First-principles data

crystal & space group & case & measured & theory & remark & result \\
\hline
AgBiOSe & P4/nmm & (101)-oriented surface, 3.7 Å slab & - & DFT-PBEsol & - & CBM depth below vacuum 3.54 eV \\
Ti5GeSi2 & Ama2 & neutral Ti-on-Ge antisite, 32-atom cell & - & DFT (r2SCAN) & - & mean density of states in a window of roughly ±0.4 eV centred on E$_F$ 0.726 states/eV per atom \\
Ru$_3$Sn$_2$S$_2$ & R$\bar{3}$m & point defect $\mathrm{H_{i}}$ (q = 0), 28-atom supercell, referenced to the pure elements & - & DFT-PBEsol & - & formation energy E$_f$ -0.11 eV \\
In2AlN2As & Imm2 & (100) surface, 5.5 Å film & - & DFT (r2SCAN) & - & average nearest-neighbour interatomic distance 2.031 Å; slab thickness between the outermost nuclei 4.582 Å; minimum distance between any two atoms 1.786 Å \\
full-Heusler MnCo$_2$Sb & - & - & - & DFT (r2SCAN) & - & magnetic moment 1.50 μB/atom \\
W$_2$Ga$_2$Al$_7$ & C2/m & - & - & HISS+SOC & - & mean density of states in a window of roughly ±0.4 eV centred on E$_F$ 0.244 states/eV per atom \\
HfZr$_2$TiSe$_8$ & C2/m & - & - & BEEF-vdW & doubtful: it includes the strain energy of another functional's geometry & formation energy -1.25 eV atom⁻¹ \\
Hf$_2$NbCN$_2$ & I4mm & (110)-oriented surface, 4.5 Å slab & - & PBEsol+DMFT & - & highest long-lived on-site d-electron moment in the paramagnetic (PM) phase 0.137 Bohr magnetons; max. d-shell μ$_{inst}$ 1.615 Bohr magnetons; mass enhancement m*/m 1.059 \\
RbAu2AsS4 & I222 & - & - & HISS & - & calculated VBM–CBM gap 2.77 eV \\
TeSe$_2$ & - & point defect $\mathrm{Cl_{Se}}$ in a sheet, 1-in-24 replacement & - & DFT-PBEsol & - & substitutional energy -0.18 eV \\
WPt$_5$ & Cmmm & (100)-oriented surface, 7.8 Å slab & - & hybrid DFT (HSE06) & - & workfunction 5.37 eV \\
Y$_3$Zn$_2$Ga & P4/mmm & point defect $\mathrm{V_{Zn}}$ (q = 0), 24-atom supercell & - & DFT-PBEsol & - & mean density of states in a window of roughly ±0.4 eV centred on E$_F$ 0.849 states/eV per atom \\
Al$_2$SiS & I$\bar{4}$2d & point defect $\mathrm{Ni_{Al}}$, 1-in-32 replacement & - & DFT-PBEsol & - & M$_{tot}$ per cell 0.988 Bohr magnetons; maximum site-projected spin moment 0.449 Bohr magnetons \\
In$_2$F$_3$ & C2/m & (010)-oriented surface, 4.3 Å slab & - & EV93 & - & CBM depth below vacuum 3.02 eV \\
NbMo2Se4Te2 & - & sheet & - & hybrid DFT (HSE06) & doubtful: the cell's symmetry or starting geometry may have kept it from a lower structure & mean density of states in a window of roughly ±0.4 eV centred on E$_F$ 0.304 states/eV per atom \\
V & Im-3m & (001) surface, 7.4 Å film & V (bcc, Im-3m): mean surface energy 2.5 J/m² & PET-OMat-S (machine-learned potential) & - & γ$_{surf}$ 2.39 J/m² \\
Hf$_4$C$_2$SiGe & P$\bar{6}$m2 & - & - & DFT-PBEsol & - & mean density of states in a window of roughly ±0.4 eV centred on E$_F$ 0.340 states/eV per atom \\
MgMn$_2$P$_2$O$_8$F$_2$ & P1 & - & - & DD-PBE0 & - & calculated max. energy gap near E$_F$ 3.860 eV; calculated electronic gap between occupied and empty levels 3.860 eV; maximum site-projected spin moment 3.771 Bohr magnetons \\
Zr3NbC2N2 & R-3m & - & - & BEEF-vdW & doubtful: it includes the strain energy of another functional's geometry & formation energy -1.25 eV atom⁻¹ \\
TiNb2Ru3 & P-3m1 & (10-10) surface, 11.4 Å film & - & DFT-PBEsol & - & workfunction 3.99 eV \\
Sr$_2$Pd$_4$PSb$_3$ & P$\bar{4}$m2 & - & - & HSEsol & - & mean density of states in a window of roughly ±0.4 eV centred on E$_F$ 0.390 states/eV per atom \\
WRh$_5$ & P$\bar{6}$2m & - & - & DFT-PBEsol & - & mean density of states in a window of roughly ±0.4 eV centred on E$_F$ 1.018 states/eV per atom \\
Y$_4$ScAu$_5$ & P4/mmm & (110)-oriented surface, 4.9 Å slab & - & SevenNet-l3i5 (machine-learned potential) & - & γ$_{surf}$ 0.68 J/m² \\
V$_2$CdBr$_6$ & C2/m & nanosheet, 1-layer slab & - & rVV10 & not the ground state & cleavage energy E$_{cl}$ 0.27 J/m² \\
LiBaBiI$_6$ & P312 & - & - & DD-r2SCANH & - & calculated VBM–CBM gap 3.96 eV \\
TiMn2S6 & P-3m1 & neutral Ti-on-Mn antisite, 36-atom cell & - & N12 & doubtful: the moment doesn't fit the electron count, so bands are partly filled on this k-mesh & M$_{tot}$ per cell 20.58 Bohr magnetons; maximum site-projected spin moment 2.767 Bohr magnetons \\
SrRh$_2$Zn$_2$ & I4/mmm & - & - & hybrid DFT (HSE06) & doubtful: the average over energy may be far from the value at the Fermi level itself, and can even change the other way & mean density of states in a window of roughly ±0.4 eV centred on E$_F$ 0.333 states/eV per atom \\
GdCoSi$_3$ & Fmm2 & - & - & PBEsol+SOC & - & magnetic moment 1.36 μB/atom \\
Ru2IrSi3 & P4/mmm & neutral Ir vacancy, 24-atom cell & - & TPSS & - & mean density of states in a window of roughly ±0.4 eV centred on E$_F$ 0.253 states/eV per atom \\
PtAu5Cu6 & Immm & - & - & DFT-PBEsol & - & formation energy -0.08 eV atom⁻¹ \\
SrNi$_2$Ge & R$\bar{3}$m & - & - & hybrid DFT (HSE06) & doubtful: it includes the strain energy of another functional's geometry & formation energy -0.43 eV atom⁻¹ \\
OsGa$_2$ & Fddd & point defect $\mathrm{V_{Os}}$ (q = 0), supercell size: 36 atoms, chemical potential limit: Ga-rich & - & DFT (r2SCAN) & - & formation energy E$_f$ 1.30 eV \\